With RPBE//r²SCAN+rVV10, we obtain for the etch step (*NH)SiF(CH3)2 + HF(g) → *NH2 + SiF2(CH3)2(g) (HF breaking the last Si-N back bond) on SiO₂(101) surface in the α-cristobalite phase with a silanol number of 4.9 OH/nm² (single silanols) (1.63 nm² cell) (remark: not checked against measurements) an adsorption energy E_ads before reaction (negative = exothermic) of -0.12 eV, an energy of the separated products relative to the separated reactants of -0.94 eV, an energy of reaction from infinitely separated reactants to surface-bound products prior to desorption of -0.84 eV and an E_des of the gaseous product of -0.10 eV.